Formula & Symmetry & Theory & Formation enthalpy [eV atom⁻¹] \\
\hline
orthorhombic Pt$_{5}$Al & Cmmm, #65 & DFT (PBEsol) & -0.47 \\
TiV3S5Te3 & P3m1 & r2SCAN+D3(BJ) & -0.88 \\